Within r²SCAN+rVV10, AgFeBr4 (I-4) is found to have a computed least direct gap of 1.53 eV.
CsCu3Se2 (P-3m1) was studied in HSE, where its computed band gap equals 2.51 eV.
CeFe3Rh12 (P4/mmm, no. 123) was studied in r²SCAN, where its net moment equals 0.00 μB per atom.
Fe3VO6 (Pna21) was studied in r²SCAN+U, where its volume equals 10.7 Å³ per atom.
RbBe2CN3 (Cmcm, no. 63) was studied in r²SCAN+rVV10, where its density equals 2.63 g/cm³ and its cohesive energy equals 5.22 eV/atom.
Ti9Rh7 (Pm-3m) was studied in GGA-PBE, where its density equals 7.91 g/cm³, its energy above competing phases equals 16 meV/atom, its cohesive energy equals 6.16 eV/atom and its states at Fermi level equals 1.15 per eV per atom.
Within r²SCAN+U, FrFeF4 (P-62m, no. 189) is found to have a largest atomic moment of 4.01 μB, a magnetisation of 0.00 T and a lead of parallel spins over the best other order of -72 meV per magnetic atom.
YFe8Co4 (I4/mmm) was studied in r²SCAN, where its largest atomic moment equals 2.92 μB, its magnetisation equals 1.98 T, its size of the spin polarisation at Fermi level equals 53 % and its lead of parallel spins over the best other order equals 242 meV per magnetic atom.
UNiSi (Pnma) (compare: mixture) was studied in LDA, where its volume in LDA equals 14.80 Å³ per atom, its formation energy in LDA equals -0.511 eV per atom and its largest moment on an atom in LDA equals 0.00 μB.
Within r²SCAN+rVV10, K2CuBe3P3 (P63mc) is found to have an energy of formation of -0.43 eV per atom.
Within r²SCAN, Np2Pd2In (P4/mbm, no. 127) is found to have a density of 11.53 g/cm³, an energy above competing phases of -109 meV/atom, a cohesive energy of 4.55 eV/atom and a states at Fermi level of 0.54 per eV per atom.
Within r²SCAN+U, MgMnAl2O6 (R3) is found to have a bulk modulus of 224 GPa.
ZrFe4As2 (P42/mnm, no. 136) was studied in a learned potential, Reuss's bound at 300 K, on a structure that the potential relaxed and DFT didn't, where its Reuss bulk modulus at 300 K by a learned potential equals 133.2 GPa.
LiMnSb (F-43m, no. 216) was studied in r²SCAN, where its net moment equals 0.00 μB per atom.
Within GGA-PBE, ScBeSi (P63/mmc, no. 194) is found to have an energy of formation of -0.60 eV per atom.
Within r²SCAN+rVV10, bismuth bromide (Pnma, no. 62) is found to have a computed least direct gap of 3.03 eV.
LiAcTiO4 (P4/nmm, no. 129) was studied in r²SCAN, where its energy of formation equals -3.28 eV per atom.
Within r²SCAN+U, Fe2O3(OH) (C2/m, no. 12) is found to have a density of 4.63 g/cm³, an energy above competing phases of 116 meV/atom and a states at Fermi level of 0.21 per eV per atom.
Within r²SCAN+rVV10, RbMo3O9 (C2/m, no. 12) is found to have an energy of formation of -2.19 eV per atom.
LiAgTe (I4/mmm, no. 139) was studied in HSE, where its computed least direct gap equals 2.71 eV.
Li2CoMnO4 (P2/m, no. 10) was studied in r²SCAN+U, where its volume equals 8.8 Å³ per atom.
Within r²SCAN, molybdenum borocarbide (Cmcm, no. 63) is found to have an energy of formation of -0.28 eV per atom.
Within r²SCAN, lithium thioantimonate (P-421c, no. 114) is found to have an energy of formation of -0.85 eV per atom.
BeTi2O3 (P-62m, no. 189) was studied in r²SCAN+U, where its net moment equals 0.00 μB per atom.